First-principles data

rutile-type TiO$_{2}$ with 1 Ta on the Ti sublattice and 1 N on the O sublattice per 8-formula-unit cell, single-domain Cm phase, lowest-energy configuration sampled, clamped at its stress-free lattice, 0 K, parent rutile axes ordered a ≤ b
functional: DFT-LDA
remark: the same calculation in r2SCAN+rVV10 missed its lab check; undoped rutile TiO2 comes out much too soft
directionally averaged static relative permittivity ε$_{r}$: 135
static κ along the a axis: 123
static ε$_{r}$ along b: 123
c-axis static dielectric constant: 160

CH$_{3}$O adlayer on the Ru(10$\bar{1}$1) surface, 0.93 nm² surface supercell
functional: rev-vdW-DF2
work function at a coverage of 6.5 per nm²: 3.22 eV
mean net charge per adsorbate from Bader analysis, coverage 6.5 per nm²: -0.51 e
work function at a coverage of 7.6 per nm²: 3.30 eV
mean net charge per adsorbate from Bader analysis, coverage 7.6 per nm²: -0.50 e
work function at a coverage of 8.6 per nm²: 3.05 eV
mean net charge per adsorbate from Bader analysis, coverage 8.6 per nm²: -0.50 e

the reaction Ti(C6H6)2(g) + 1/2 [AlI3]2(g) + 3/2 H2(g) → TiAl(s) + 2 C6H6(g) + 3 HI(g)
functional: CCSD(T) with measured sublimation enthalpies and rev-vdW-DF2's formation energy of the solid
ΔH_298K for the reaction: 2.75 eV

gas-phase EI fragmentation RuO$_{2}$I + e⁻ → [RuO$_{2}$]⁺ + I + 2e⁻
functional: CCSD(T)//ωB97X-D3(BJ)
remark: not checked against measurements; some of this molecule's thresholds have a large triples correction; includes a large, rough spin-orbit shift
0 K thermochemical threshold energy: 12.12 eV